Calculated properties

| Crystal | System | Functional | Substitution energy E_sub [eV] |
|---|---|---|---|
| 2H-tungsten diselenide | C_Se, 1 in 16 | DFT (LDA) | 3.26 |